Formula & Symmetry & Theory & Mean plasma energy ħω_p [eV] \\
\hline
Ag2Sr & Imma & r2SCAN+rVV10, from the Fermi surface & 4.53 \\